Computed values

rutile tin dioxide | r²SCAN (remark: doubtful: it includes the strain energy of another functional's geometry) | energy relative to the C2/c structure -332.3 meV/atom
cristobalite-type germanium dioxide (P4₁2₁2) | rSCAN (remark: doubtful: it includes the strain energy of another functional's geometry) | energy relative to the C2/c structure -32.00 meV/atom
SiO2 (I41/amd) | MACE-MPA-0+D3(BJ) (machine-learned potential) | energy relative to the C2/c structure 175.2 meV/atom
ilmenite-type magnesium metagermanate | r²SCAN (remark: doubtful: it includes the strain energy of another functional's geometry) | energy relative to the C2/c structure -19.67 meV/atom
SbO2 (I41/amd) | WC (remark: doubtful: it includes the strain energy of another functional's geometry) | energy relative to the C2/c structure 230.6 meV/atom